Q: What does r2SCAN with independent particles and HSE06's gap, at 1550 nm give for scandium niobium oxide (ScNb3O6) (P6322) (gap: HSE06, wavelength: 1550, thickness: 500)?
A: The refractive index at 1550 nm, if that lies below the direct gap is 2.96 and the birefringence at 1550 nm, if that lies below the direct gap is 0.884.

Task: estimate the r2SCAN+rVV10 with independent particles and HSE06's gap, at 1550 nm result for thorium molybdenum selenide (ThMo6Se8) (R-3) (gap: HSE06, wavelength: 1550, thickness: 500).
Answer: refractive index at 1550 nm, if that lies below the direct gap 4.10 and birefringence at 1550 nm, if that lies below the direct gap 0.313